## monoclinic CuTeSe4 (P2/c, no. 13)
r2SCAN+rVV10 results
calculated energy gap including spin-orbit interaction: 0.00 eV

## hexagonal Hf4ZnC2Bi (P-6m2, no. 187)
r2SCAN results
calculated energy gap including spin-orbit interaction: 0.00 eV

## monoclinic RhSnS3 (P21/m, no. 11)
HSE06 results
calculated energy gap including spin-orbit interaction: 0.00 eV

## orthorhombic Pd8Bi2Se (Immm, no. 71)
r2SCAN results
calculated energy gap including spin-orbit interaction: 0.00 eV

## tetragonal CaSc4Au5 (P4/mmm, no. 123)
r2SCAN results
calculated energy gap including spin-orbit interaction: 0.00 eV

## monoclinic HfTiPd4 (C2/m, no. 12)
r2SCAN results
calculated energy gap including spin-orbit interaction: 0.00 eV

## monoclinic PdSnTe3 (P21/m, no. 11)
r2SCAN+rVV10 results
calculated energy gap including spin-orbit interaction: 0.00 eV

## hexagonal AuTi3N2 (P63/mmc, no. 194)
r2SCAN results
calculated energy gap including spin-orbit interaction: 0.00 eV

## hexagonal LuPdSn (P-62m, no. 189)
r2SCAN results
calculated energy gap including spin-orbit interaction: 0.00 eV

## cubic Rb4CaCd3Cl12 (Im-3m, no. 229)
HSE06 results
calculated energy gap including spin-orbit interaction: 4.17 eV

## Ir3PtAl4 (P4/mmm)
r2SCAN results
calculated energy gap including spin-orbit interaction: 0.00 eV

## MgHfCu2 (P4/mmm)
r2SCAN results
calculated energy gap including spin-orbit interaction: 0.00 eV

## V2WAl (P4/mmm)
r2SCAN results
calculated energy gap including spin-orbit interaction: 0.00 eV

## monoclinic In2SnTe2 (C2/m, no. 12)
HSE06 results
calculated energy gap including spin-orbit interaction: 0.00 eV

## trigonal Rh2Ir7 (P-31m, no. 162)
r2SCAN results
calculated energy gap including spin-orbit interaction: 0.00 eV

## monoclinic ScZrTe3 (C2/m, no. 12)
HSE06 results
calculated energy gap including spin-orbit interaction: 0.00 eV